With DFT (PBEsol), we obtain for Fe2AlB2 in Cmmm an energy of formation of -0.44 eV/atom.

Calculations on Y2TaSbO8 in P2 with r2SCAN meta-GGA (remark: doubtful: it includes the strain energy of another functional's geometry) yield an energy of formation of -3.14 eV/atom.

With DFT (PBE), we obtain for Pt10In2AsP in Pmmm (remark: doubtful: it includes the strain energy of another functional's geometry) an energy of formation of -0.33 eV/atom.

Calculations on tetragonal TaAlSr2O6 in P4/mcc with SevenNet-l3i5 (machine-learned potential) yield an energy of formation of -3.03 eV/atom.

Calculations on cubic TiZrSr2O6 in Fm-3m with SevenNet-0 (machine-learned potential) yield an energy of formation of -3.20 eV/atom.

Calculations on α-quartz GeO2 in P3221 with WC (remark: doubtful: it includes the strain energy of another functional's geometry) yield an energy of formation of -1.62 eV/atom. As measured, it has a formation enthalpy of -551 kJ/mol (hexagonal, 298 K).

Calculations on WMoTe4 in Pmn21 with PET-OMAD-S (machine-learned potential) (remark: doubtful: it includes the strain energy of another functional's geometry) yield an energy of formation of -0.15 eV/atom.

Calculations on tetragonal AlKTe2 in I4/mcm with PET-OMAD-S (machine-learned potential) yield an energy of formation of -0.76 eV/atom.